polar orthorhombic HfO2 (space group 29) with cation-site Gd at 6.25% and compensating O vacancies on 1.56% of the O sublattice, (111) thin film, in-plane biaxial strain +3%, one Hf30Gd2O63 quasirandom supercell, homogeneous ferroelectric switching with the path passing through the tetragonal polymorph / r2SCAN+rVV10 (remark: the tetragonal structure is no minimum here, so the path may pass by others) / average relative displacement of anions and cations on polarization reversal: 0.447 Å / effective charge of an anion over its travel: -1.92 e
a-GaZnO (Ga:Zn = 1:1), O atom (bonded to 3 Ga at 1.87 to 1.89 Å), quenched sample no. 6, free of defects / r2SCAN with semicore states (remark: such values missed their lab check; a learned potential made the glass) / oxygen-17 quadrupolar coupling C_Q: 5.35 MHz